Computed values

GdGe26SbSi26 [R3m] / r²SCAN / volumetric mass density 4.10 g/cm³ / formation energy ΔE_cp relative to the most competing phases 92 meV atom⁻¹ / atomization energy per atom 4.20 eV per atom
BInO2 [P-3m1] / r²SCAN / volume per atom 17.0 Å³ per atom
Al4PdPt [P4/mmm] / r²SCAN / volumetric mass density 6.61 g/cm³ / formation energy ΔE_cp relative to the most competing phases 25 meV atom⁻¹ / atomization energy per atom 4.82 eV per atom / DOS(E_F) 0.37 per eV per atom
Ca4MnSi3 [I4/mcm] / r²SCAN / shear modulus μ 35 GPa / tensile modulus 84 GPa
Mn3SbSn [C2/m], (110) facet / r²SCAN / γ_surf 0.76 J/m^2
Al2CGa [P63/mmc] / r²SCAN / E_f -0.05 eV per atom
BBa2GeNSi [Imm2] / r2SCAN+rVV10 / volumetric mass density 4.51 g/cm³ / formation energy ΔE_cp relative to the most competing phases 32 meV atom⁻¹ / atomization energy per atom 4.94 eV per atom / DOS(E_F) 0.18 per eV per atom
monazite-type cerium phosphate / r2SCAN+U / volumetric mass density 5.16 g/cm³ / formation energy ΔE_cp relative to the most competing phases -213 meV atom⁻¹ [expt.: density 5.22 g/cm³ (298 K)]
Tl11AgSr12Br24Cl12 [Cm] / r2SCAN+rVV10 / volumetric mass density 4.85 g/cm³ / formation energy ΔE_cp relative to the most competing phases 63 meV atom⁻¹ / atomization energy per atom 3.66 eV per atom
Mn4Fe3CuAs4 [P-42m], (001) surface, slab: large / RPBE / RPBE-calculated hydrogen adsorption energy ΔE_H* 0.17 eV / CO adsorption energy using the revised PBE functional of Hammer, Hansen and Nørskov -0.86 eV / RPBE adsorption energy difference ΔE_H − ΔE_CO 1.04 eV
pyrite-type rhodium ditelluride / r2SCAN+rVV10 / E_f -0.45 eV per atom
B20Er3Ho3Ta4 [P6/mmm], face: (0 0 1) / r2SCAN+rVV10 / surface energy of the most stable (001) termination 1.76 J/m^2 / work function Φ of the (001) surface (lowest-energy termination) 3.80 eV